bare tungsten(110), MoOF4 adsorbed on a full inhibitor layer of butanethiol (bound by BuSH → C4H9S* + ½ H2; 6.1 per nm²), less one molecule per cell,, 10 Pa gas pressure, 1.48 nm² cell by transition-state theory on optB88-vdW//r2SCAN+rVV10 (remark: not checked against measurements; it binds more strongly between the inhibitors; the adsorbed precursor is ionized, so this holds only at about one per cell; the reference layer relaxed to a lower form; with estimated vibrations) → lg θeq for molecular adsorption at 400 °C, with no reactions considered -0.5
OH-terminated amorphous SiO2 (4.1 OH nm⁻²), H2O adsorbed on a full inhibitor layer of (dimethylamino)dimethyl(octyl)silane (bound by SiMe2(nOct)(NMe2) + H* → SiC10H23* + C2H7N; 2.8 per nm²), 1.45 nm² periodic slab model by r2SCAN+rVV10 (remark: one patch of a glass that a learned potential made; the reference surface relaxed to a lower form; the slab has a lower form) → closest H···O contact, H of the molecule to O of the surface 2.04 Å, q_Bader of the adsorbed molecule -0.01 e
bare ruthenium(0001), reaction HfCp(NMe2)3 → Hf(C5H5)(NMe2)2* + NMe2* (HfCp(NMe2)3 = (cyclopentadienyl)tris(dimethylamido)hafnium) at a full inhibitor layer of butyltrihydroxysilane (bound by Si(nBu)(OH)3 → SiC4H11O3* + ½ H2; 5.1 per nm²), 1.57 nm² periodic slab model by rev-vdW-DF2//r2SCAN+rVV10 (remark: not checked against measurements; a surface atom is drawn up, over an unknown barrier; from a constrained structure, not a true saddle) → ETS − E(separated reactants) 5.31 eV, ΔE‡ (from the adsorbed state) 5.96 eV, change in transition-state energy on inhibition, inhibited minus uninhibited, most favourable site on each surface 7.09 eV
amorphous HfO2 with 6.7 OH per nm², (cyclopentadienyl)tris(dimethylamido)hafnium adsorbed on a full inhibitor layer of benzotriazole (bound by benzotriazole + OH* → C6H4N3* + H2O; 4.2 per nm²), 1.19 nm² cell by transition-state theory on rev-vdW-DF2//r2SCAN+rVV10 (remark: not checked against measurements; one patch of a glass that a learned potential made; with estimated vibrations) → molecular desorption activation energy from the local Arrhenius slope at 250 °C 0.72 eV, decadic logarithm of the molecular desorption rate constant in s⁻¹ at 150 °C 10.6, decadic logarithm of the molecular desorption rate constant in s⁻¹ at 250 °C 12.2